Relaxed structures from a DFT study of Cr on Ir's site at the 1/2⟨110⟩ 60° dislocation in Ir (Fm-3m)

They can include metastable forms and reference structures, such as a clean host or a free molecule. Learned potentials proposed many of the starting structures, and made any amorphous part.

The defect in the dipole's cell (CrIr629), relaxed in PBEsol with the first 420 atoms held:
630
Lattice="41.2196 0 -0.6772 1.2199 26.5685 0.7014 0 0 8.1259" pbc="T T T"
Ir 29.19 1.041 -0.292
Ir 24.336 1.26 -0.314
Ir 35.643 3.057 -0.193
Ir 30.854 3.17 -0.224
Ir 26.027 3.374 -0.24
Ir 32.51 5.323 -0.163
Ir 27.737 5.492 -0.171
Ir 22.82 5.698 -0.175
Ir 40.429 3.069 -0.131
Ir 37.247 5.254 -0.142
Ir 34.148 7.5 -0.118
Ir 38.822 7.468 -0.115
Ir 29.502 7.641 -0.119
Ir 24.94 7.872 -0.109
Ir 20.484 8.04 -0.073
Ir 31.114 9.81 -0.072
Ir 26.536 10.019 -0.053
Ir 16.011 7.983 0.024
Ir 21.998 10.23 -0.01
Ir 28.119 12.183 -0.007
Ir 23.564 12.403 0.025
Ir 17.475 10.246 0.074
Ir 19.005 12.484 0.07
Ir 25.146 14.57 0.064
Ir 15.953 14.682 0.139
Ir 20.551 14.695 0.09
Ir 26.728 16.74 0.107
Ir 22.118 16.889 0.12
Ir 12.946 10.178 0.213
Ir 14.444 12.432 0.158
Ir 11.351 14.57 0.23
Ir 28.342 18.902 0.157
Ir 23.715 19.074 0.159
Ir 25.382 21.24 0.206
Ir 11.497 7.925 0.259
Ir 9.859 12.287 0.304
Ir 27.056 23.379 0.269
Ir 28.732 25.497 0.338
Ir 23.893 25.694 0.313
Ir 8.376 9.992 0.387
Ir 2.274 7.549 0.544
Ir 6.922 7.704 0.468
Ir 3.997 3.19 0.607
Ir 0.762 5.301 0.563
Ir 5.506 5.436 0.586
Ir 7.292 1.122 0.678
Ir 8.803 3.365 0.669
Ir 10.305 5.602 0.677
Ir 12.145 1.304 0.775
Ir 17.028 1.386 0.948
Ir 13.699 3.519 0.879
Ir 21.9 1.357 1.022
Ir 18.641 3.585 1.041
Ir 31.609 0.943 1.074
Ir 26.766 1.15 1.052
Ir 33.252 3.097 1.143
Ir 28.447 3.265 1.122
Ir 23.597 3.489 1.104
Ir 15.245 5.711 1.092
Ir 38.034 3.048 1.187
Ir 34.88 5.274 1.2
Ir 39.614 5.263 1.228
Ir 30.131 5.398 1.186
Ir 25.317 5.599 1.183
Ir 20.22 5.746 1.175
Ir 36.484 7.469 1.239
Ir 41.159 7.496 1.235
Ir 31.819 7.558 1.235
Ir 27.206 7.746 1.238
Ir 18.258 8.008 1.315
Ir 22.705 7.995 1.259
Ir 28.818 9.905 1.289
Ir 24.265 10.141 1.319
Ir 30.401 12.073 1.334
Ir 19.733 10.259 1.379
Ir 25.842 12.299 1.363
Ir 21.284 12.469 1.398
Ir 27.432 14.466 1.405
Ir 22.851 14.649 1.43
Ir 6.988 25.452 1.382
Ir 13.752 7.978 1.495
Ir 15.216 10.219 1.49
Ir 16.726 12.467 1.462
Ir 13.652 14.636 1.533
Ir 18.251 14.704 1.465
Ir 24.428 16.827 1.468
Ir 15.171 16.891 1.512
Ir 19.802 16.921 1.481
Ir 12.038 19.034 1.535
Ir 26.037 19 1.513
Ir 16.707 19.131 1.51
Ir 21.382 19.122 1.511
Ir 13.537 21.285 1.504
Ir 18.272 21.353 1.531
Ir 10.291 23.387 1.456
Ir 15.081 23.522 1.514
Ir 11.82 25.629 1.454
Ir 12.154 12.372 1.579
Ir 9.054 14.484 1.645
Ir 10.546 16.768 1.584
Ir 27.77 21.151 1.564
Ir 23.007 21.306 1.554
Ir 29.471 23.274 1.63
Ir 24.653 23.467 1.613
Ir 19.867 23.557 1.579
Ir 16.652 25.742 1.564
Ir 21.483 25.749 1.647
Ir 9.222 7.81 1.74
Ir 10.664 10.097 1.656
Ir 7.565 12.187 1.735
Ir 26.309 25.604 1.682
Ir 6.079 9.893 1.807
Ir 1.602 3.119 1.934
Ir 3.131 5.362 1.928
Ir 4.603 7.618 1.871
Ir 4.875 1.031 1.997
Ir 6.399 3.274 1.99
Ir 7.892 5.521 1.958
Ir 9.719 1.218 2.072
Ir 11.224 3.461 2.081
Ir 14.583 1.353 2.225
Ir 19.468 1.397 2.347
Ir 16.165 3.555 2.34
Ir 12.782 5.647 2.277
Ir 29.19 1.041 2.416
Ir 24.336 1.26 2.395
Ir 21.138 3.581 2.435
Ir 35.643 3.057 2.515
Ir 30.854 3.17 2.485
Ir 26.027 3.374 2.469
Ir 32.51 5.323 2.546
Ir 27.737 5.492 2.538
Ir 17.706 5.741 2.507
Ir 22.82 5.698 2.534
Ir 40.429 3.069 2.577
Ir 37.247 5.254 2.567
Ir 34.148 7.5 2.59
Ir 38.822 7.468 2.594
Ir 29.502 7.641 2.589
Ir 24.94 7.872 2.6
Ir 20.484 8.04 2.636
Ir 31.114 9.81 2.636
Ir 16.011 7.983 2.732
Ir 26.536 10.019 2.656
Ir 21.998 10.23 2.698
Ir 28.119 12.183 2.702
Ir 23.564 12.403 2.733
Ir 17.475 10.246 2.783
Ir 19.005 12.484 2.778
Ir 25.146 14.57 2.772
Ir 15.953 14.682 2.848
Ir 20.551 14.695 2.799
Ir 26.728 16.74 2.816
Ir 17.486 16.921 2.847
Ir 22.118 16.889 2.828
Ir 11.166 21.22 2.848
Ir 12.688 23.464 2.837
Ir 9.407 25.544 2.772
Ir 12.946 10.178 2.922
Ir 14.444 12.432 2.867
Ir 11.351 14.57 2.938
Ir 12.857 16.839 2.896
Ir 28.342 18.902 2.866
Ir 9.711 18.96 2.923
Ir 14.371 19.093 2.871
Ir 19.045 19.142 2.863
Ir 23.715 19.074 2.867
Ir 25.382 21.24 2.915
Ir 15.905 21.333 2.87
Ir 20.639 21.343 2.898
Ir 17.475 23.554 2.904
Ir 14.233 25.7 2.857
Ir 11.497 7.925 2.968
Ir 9.859 12.287 3.013
Ir 27.056 23.379 2.977
Ir 22.258 23.529 2.953
Ir 28.732 25.497 3.046
Ir 23.893 25.694 3.022
Ir 19.07 25.762 2.969
Ir 8.376 9.992 3.096
Ir 6.922 7.704 3.177
Ir 3.997 3.19 3.316
Ir 0.762 5.301 3.272
Ir 5.506 5.436 3.295
Ir 2.274 7.549 3.253
Ir 7.292 1.122 3.386
Ir 8.803 3.365 3.377
Ir 10.305 5.602 3.386
Ir 12.145 1.304 3.484
Ir 13.699 3.519 3.587
Ir 17.028 1.386 3.657
Ir 21.9 1.357 3.731
Ir 18.641 3.585 3.749
Ir 31.609 0.943 3.783
Ir 26.766 1.15 3.761
Ir 28.447 3.265 3.831
Ir 23.597 3.489 3.813
Ir 15.245 5.711 3.801
Ir 38.034 3.048 3.895
Ir 33.252 3.097 3.852
Ir 34.88 5.274 3.908
Ir 39.614 5.263 3.937
Ir 30.131 5.398 3.894
Ir 25.317 5.599 3.892
Ir 20.22 5.746 3.883
Ir 36.484 7.469 3.947
Ir 41.159 7.496 3.944
Ir 31.819 7.558 3.943
Ir 27.206 7.746 3.947
Ir 18.258 8.008 4.023
Ir 22.705 7.995 3.968
Ir 28.818 9.905 3.998
Ir 24.265 10.141 4.028
Ir 30.401 12.073 4.043
Ir 19.733 10.259 4.088
Ir 25.842 12.299 4.071
Ir 21.284 12.469 4.106
Ir 27.432 14.466 4.114
Ir 22.851 14.649 4.139
Ir 6.988 25.452 4.091
Ir 13.752 7.978 4.203
Ir 15.216 10.219 4.199
Ir 16.726 12.467 4.17
Ir 13.652 14.636 4.241
Ir 18.251 14.704 4.174
Ir 24.428 16.827 4.177
Ir 15.171 16.891 4.221
Ir 19.802 16.921 4.19
Ir 12.038 19.034 4.244
Ir 26.037 19 4.222
Ir 16.707 19.132 4.218
Ir 21.382 19.122 4.219
Ir 13.537 21.285 4.213
Ir 18.272 21.353 4.239
Ir 10.291 23.387 4.164
Ir 15.081 23.522 4.222
Ir 11.82 25.629 4.163
Ir 12.154 12.372 4.288
Ir 10.546 16.768 4.292
Ir 27.77 21.151 4.273
Ir 23.007 21.306 4.263
Ir 29.471 23.274 4.339
Ir 24.653 23.467 4.322
Ir 19.867 23.557 4.287
Ir 16.652 25.742 4.273
Ir 9.222 7.81 4.449
Ir 10.664 10.097 4.365
Ir 7.565 12.187 4.444
Ir 9.054 14.484 4.353
Ir 26.309 25.604 4.39
Ir 21.483 25.749 4.355
Ir 6.079 9.893 4.516
Ir 1.602 3.119 4.642
Ir 3.131 5.362 4.637
Ir 4.603 7.618 4.579
Ir 4.875 1.031 4.705
Ir 6.399 3.274 4.699
Ir 7.892 5.521 4.667
Ir 9.719 1.218 4.78
Ir 11.224 3.461 4.79
Ir 14.583 1.353 4.933
Ir 16.165 3.555 5.048
Ir 12.782 5.647 4.985
Ir 29.19 1.041 5.125
Ir 24.336 1.26 5.103
Ir 19.468 1.397 5.056
Ir 21.138 3.581 5.144
Ir 35.643 3.057 5.224
Ir 30.854 3.17 5.194
Ir 26.027 3.374 5.178
Ir 27.737 5.492 5.246
Ir 17.706 5.741 5.216
Ir 22.82 5.698 5.243
Ir 40.429 3.069 5.286
Ir 32.51 5.323 5.254
Ir 37.247 5.254 5.275
Ir 34.148 7.5 5.299
Ir 38.822 7.468 5.302
Ir 29.502 7.641 5.298
Ir 24.94 7.872 5.308
Ir 20.484 8.04 5.344
Ir 31.114 9.81 5.345
Ir 16.011 7.983 5.441
Ir 26.536 10.019 5.365
Ir 21.998 10.23 5.407
Ir 28.119 12.183 5.411
Ir 23.564 12.403 5.442
Ir 17.475 10.246 5.492
Ir 19.005 12.484 5.487
Ir 25.146 14.57 5.481
Ir 20.551 14.695 5.508
Ir 26.728 16.74 5.525
Ir 22.118 16.889 5.537
Ir 12.688 23.464 5.546
Ir 9.407 25.544 5.481
Ir 12.946 10.178 5.63
Ir 14.444 12.432 5.576
Ir 11.351 14.57 5.647
Ir 15.953 14.682 5.556
Ir 12.857 16.839 5.605
Ir 17.486 16.921 5.556
Ir 28.342 18.902 5.574
Ir 9.711 18.96 5.631
Ir 14.371 19.093 5.58
Ir 19.045 19.142 5.572
Ir 23.715 19.074 5.576
Ir 11.166 21.22 5.557
Ir 25.382 21.24 5.623
Ir 15.905 21.333 5.579
Ir 20.639 21.343 5.607
Ir 17.475 23.554 5.613
Ir 14.233 25.7 5.565
Ir 11.497 7.925 5.676
Ir 9.859 12.287 5.722
Ir 27.056 23.379 5.686
Ir 22.258 23.529 5.662
Ir 23.893 25.694 5.73
Ir 19.07 25.762 5.678
Ir 8.376 9.992 5.804
Ir 28.732 25.497 5.755
Ir 6.922 7.704 5.885
Ir 3.997 3.19 6.024
Ir 0.762 5.301 5.981
Ir 5.506 5.436 6.003
Ir 2.274 7.549 5.961
Ir 7.292 1.122 6.095
Ir 8.803 3.365 6.086
Ir 10.305 5.602 6.094
Ir 12.145 1.304 6.192
Ir 13.699 3.519 6.296
Ir 17.028 1.386 6.366
Ir 21.9 1.357 6.439
Ir 31.609 0.943 6.492
Ir 26.766 1.15 6.47
Ir 28.447 3.265 6.539
Ir 23.597 3.489 6.521
Ir 18.641 3.585 6.458
Ir 15.245 5.711 6.509
Ir 38.034 3.048 6.604
Ir 33.252 3.097 6.561
Ir 34.88 5.274 6.617
Ir 39.614 5.263 6.645
Ir 30.131 5.398 6.603
Ir 25.317 5.599 6.6
Ir 20.22 5.746 6.592
Ir 36.484 7.469 6.656
Ir 41.159 7.496 6.652
Ir 31.819 7.558 6.652
Ir 27.206 7.746 6.655
Ir 18.258 8.008 6.732
Ir 22.705 7.995 6.677
Ir 28.818 9.905 6.707
Ir 24.265 10.141 6.737
Ir 19.733 10.259 6.796
Ir 30.401 12.073 6.752
Ir 25.842 12.299 6.78
Ir 21.284 12.469 6.815
Ir 27.432 14.466 6.823
Ir 22.851 14.649 6.848
Ir 6.988 25.452 6.799
Ir 13.752 7.978 6.912
Ir 15.216 10.219 6.908
Ir 16.726 12.467 6.879
Ir 18.251 14.704 6.882
Ir 24.428 16.827 6.886
Ir 15.171 16.891 6.929
Ir 19.802 16.921 6.899
Ir 26.037 19 6.931
Ir 16.707 19.132 6.927
Ir 21.382 19.122 6.928
Ir 13.537 21.285 6.922
Ir 18.272 21.353 6.948
Ir 10.291 23.387 6.873
Ir 15.081 23.522 6.931
Ir 11.82 25.629 6.871
Ir 12.154 12.372 6.997
Ir 13.652 14.636 6.95
Ir 10.546 16.768 7.001
Ir 12.038 19.034 6.952
Ir 27.77 21.151 6.981
Ir 23.007 21.306 6.971
Ir 29.471 23.274 7.048
Ir 24.653 23.467 7.03
Ir 19.867 23.557 6.996
Ir 16.652 25.742 6.982
Ir 10.664 10.097 7.074
Ir 9.054 14.484 7.062
Ir 26.309 25.604 7.099
Ir 21.483 25.749 7.064
Ir 9.222 7.81 7.158
Ir 6.079 9.893 7.224
Ir 7.565 12.187 7.153
Ir 3.131 5.362 7.346
Ir 4.603 7.618 7.288
Ir 4.875 1.031 7.414
Ir 1.602 3.119 7.351
Ir 6.399 3.274 7.407
Ir 7.892 5.521 7.376
Ir 9.719 1.218 7.489
Ir 11.224 3.461 7.498
Ir 14.583 1.353 7.642
Ir 12.782 5.647 7.694
Ir 19.468 1.397 7.765
Ir 16.165 3.555 7.757
Ir 21.138 3.581 7.852
Ir 17.706 5.741 7.925
Ir 9.407 25.544 8.19
Ir 12.857 16.839 8.313
Ir 17.486 16.921 8.265
Ir 9.711 18.96 8.34
Ir 14.371 19.093 8.289
Ir 19.045 19.142 8.28
Ir 11.166 21.22 8.266
Ir 15.905 21.333 8.287
Ir 20.639 21.343 8.316
Ir 12.688 23.464 8.254
Ir 17.475 23.554 8.321
Ir 14.233 25.7 8.274
Ir 22.258 23.529 8.371
Ir 19.07 25.762 8.387
Ir 34.021 0.872 -0.262
Ir 38.848 0.854 -0.194
Ir 35.735 9.695 -0.084
Ir 40.366 9.703 -0.109
Ir 37.294 11.905 -0.063
Ir 40.331 16.421 -0.051
Ir 32.693 11.985 -0.032
Ir 38.827 14.143 -0.05
Ir 34.267 14.16 0.004
Ir 29.711 14.352 0.037
Ir 35.829 16.358 0.036
Ir 41.781 18.637 -0.019
Ir 31.291 16.511 0.083
Ir 37.342 18.579 0.125
Ir 32.869 18.652 0.143
Ir 35.221 20.875 0.219
Ir 30.176 21.048 0.211
Ir 40.223 20.825 0.261
Ir 36.842 23.009 0.339
Ir 31.898 23.159 0.285
Ir 5.269 12.091 0.448
Ir 6.759 14.385 0.361
Ir 3.66 16.479 0.445
Ir 41.763 23.061 0.45
Ir 38.462 25.21 0.424
Ir 33.595 25.281 0.364
Ir 3.772 9.813 0.503
Ir 2.169 14.216 0.518
Ir 2.46 0.946 0.603
Ir 0.67 11.954 0.555
Ir 36.432 0.845 1.118
Ir 33.422 9.741 1.276
Ir 38.051 9.684 1.26
Ir 34.994 11.928 1.31
Ir 39.591 11.92 1.267
Ir 36.543 14.117 1.336
Ir 41.103 14.17 1.256
Ir 38.099 16.381 1.344
Ir 2.128 25.271 1.271
Ir 31.988 14.24 1.376
Ir 33.561 16.406 1.416
Cr 39.539 18.647 1.416
Ir 3.982 20.982 1.354
Ir 5.482 23.21 1.391
Ir 29.016 16.633 1.452
Ir 35.093 18.578 1.479
Ir 30.622 18.785 1.506
Ir 8.788 21.141 1.482
Ir 7.397 18.869 1.626
Ir 37.791 20.827 1.578
Ir 32.638 20.941 1.567
Ir 5.948 16.578 1.71
Ir 39.314 23.032 1.735
Ir 34.345 23.051 1.657
Ir 36.028 25.217 1.743
Ir 31.159 25.386 1.703
Ir 4.464 14.289 1.795
Ir 2.838 18.651 1.846
Ir 40.904 25.237 1.836
Ir 0.046 0.883 1.903
Ir 1.461 9.747 1.896
Ir 2.971 12.014 1.861
Ir 1.38 16.416 1.889
Ir 34.021 0.873 2.446
Ir 1.478 20.93 2.399
Ir 38.848 0.854 2.514
Ir 35.735 9.694 2.624
Ir 40.366 9.703 2.598
Ir 37.294 11.903 2.647
Ir 40.331 16.42 2.621
Ir 41.771 18.631 2.63
Ir 32.693 11.984 2.677
Ir 38.828 14.143 2.654
Ir 34.266 14.159 2.714
Ir 29.711 14.352 2.746
Ir 35.827 16.354 2.737
Ir 3.045 23.108 2.668
Ir 4.557 25.354 2.693
Ir 31.291 16.511 2.791
Ir 37.336 18.564 2.781
Ir 32.867 18.651 2.849
Ir 6.397 21.056 2.809
Ir 7.888 23.302 2.781
Ir 35.224 20.874 2.923
Ir 30.176 21.048 2.919
Ir 8.242 16.681 2.993
Ir 40.231 20.847 2.952
Ir 36.834 23.012 3.046
Ir 31.898 23.159 2.994
Ir 6.759 14.385 3.069
Ir 5.102 18.757 3.077
Ir 38.462 25.21 3.132
Ir 33.595 25.281 3.072
Ir 3.773 9.813 3.212
Ir 5.27 12.091 3.156
Ir 2.168 14.217 3.228
Ir 3.66 16.481 3.155
Ir 41.766 23.067 3.15
Ir 2.46 0.947 3.312
Ir 0.669 11.957 3.261
Ir 36.433 0.843 3.827
Ir 33.421 9.738 3.985
Ir 38.051 9.683 3.969
Ir 34.992 11.926 4.018
Ir 39.59 11.916 3.975
Ir 36.548 14.126 4.043
Ir 41.104 14.157 3.969
Ir 2.13 25.273 3.979
Ir 31.987 14.24 4.085
Ir 33.561 16.405 4.124
Ir 38.087 16.353 4.052
Ir 39.552 18.601 4.067
Ir 3.974 20.983 4.061
Ir 5.481 23.21 4.1
Ir 29.016 16.633 4.161
Ir 35.092 18.582 4.192
Ir 30.625 18.786 4.217
Ir 8.788 21.142 4.191
Ir 7.395 18.869 4.335
Ir 37.77 20.847 4.284
Ir 32.635 20.94 4.276
Ir 5.948 16.578 4.418
Ir 39.312 23.033 4.443
Ir 34.34 23.052 4.365
Ir 31.159 25.387 4.411
Ir 4.465 14.289 4.503
Ir 36.027 25.216 4.452
Ir 40.903 25.238 4.545
Ir 0.047 0.884 4.612
Ir 1.46 9.752 4.605
Ir 2.971 12.014 4.569
Ir 1.374 16.422 4.598
Ir 2.833 18.657 4.555
Ir 1.459 20.934 5.104
Ir 34.021 0.87 5.155
Ir 38.849 0.853 5.223
Ir 35.735 9.694 5.333
Ir 40.365 9.702 5.308
Ir 40.34 16.388 5.35
Ir 37.293 11.904 5.355
Ir 32.693 11.984 5.386
Ir 38.827 14.136 5.367
Ir 34.268 14.159 5.422
Ir 35.827 16.359 5.449
Ir 41.796 18.639 5.374
Ir 3.043 23.107 5.376
Ir 4.556 25.353 5.402
Ir 29.711 14.352 5.455
Ir 31.292 16.512 5.5
Ir 37.323 18.574 5.505
Ir 6.396 21.055 5.518
Ir 7.887 23.301 5.49
Ir 32.873 18.651 5.56
Ir 35.217 20.876 5.634
Ir 30.177 21.049 5.628
Ir 8.242 16.68 5.702
Ir 40.227 20.87 5.67
Ir 31.897 23.16 5.702
Ir 6.76 14.385 5.778
Ir 5.096 18.757 5.784
Ir 36.832 23.012 5.754
Ir 38.46 25.21 5.841
Ir 33.594 25.281 5.781
Ir 3.773 9.812 5.921
Ir 5.27 12.091 5.865
Ir 2.171 14.218 5.935
Ir 3.66 16.478 5.861
Ir 41.765 23.069 5.865
Ir 2.461 0.947 6.02
Ir 0.669 11.957 5.971
Ir 36.433 0.844 6.535
Ir 33.421 9.738 6.694
Ir 38.051 9.682 6.677
Ir 34.993 11.927 6.727
Ir 39.59 11.915 6.685
Ir 41.106 14.157 6.671
Ir 2.128 25.271 6.688
Ir 36.548 14.129 6.756
Ir 31.988 14.24 6.793
Ir 33.562 16.405 6.834
Ir 38.089 16.363 6.762
Ir 3.979 20.983 6.772
Ir 5.481 23.21 6.809
Ir 29.016 16.633 6.869
Ir 35.097 18.579 6.895
Ir 39.537 18.641 6.864
Ir 30.624 18.786 6.923
Ir 8.79 21.141 6.899
Ir 7.393 18.87 7.04
Ir 37.758 20.848 6.994
Ir 32.636 20.94 6.984
Ir 5.948 16.579 7.126
Ir 34.34 23.052 7.075
Ir 31.159 25.387 7.12
Ir 4.465 14.289 7.212
Ir 39.311 23.031 7.156
Ir 36.027 25.215 7.16
Ir 0.046 0.883 7.32
Ir 1.46 9.752 7.312
Ir 2.971 12.014 7.278
Ir 1.377 16.42 7.308
Ir 2.846 18.65 7.26
Ir 40.903 25.236 7.254
Ir 1.458 20.923 7.808
Ir 3.037 23.103 8.084
Ir 4.555 25.352 8.11
Ir 6.397 21.056 8.227
Ir 7.888 23.302 8.198
Ir 8.242 16.681 8.41
Ir 5.104 18.756 8.496
